crystal, symmetry, system, functional, remark, formation energy [eV]
LiYPo₂, "R-3m, No. 166", "V_Li×, 28-atom cell, from the pure elements", SCAN, doubtful: it includes the strain energy of another functional's geometry, 1.9
Ti3Nb2Al2C3, R-3m, "neutral Ti-on-Nb antisite, 40-atom cell, from the pure elements", HSE06, doubtful: it includes the strain energy of another functional's geometry, -0.3
MnFe₂Sn, "R-3m, No. 166", "V_Sn×, 32-atom cell, from the pure elements", r2SCAN, doubtful: it includes the strain energy of another functional's geometry, -1.5
Cd2Zn2S3Se, P3m1, "neutral Xe interstitial, 32-atom cell, from the pure elements", r2SCAN, -, 5.5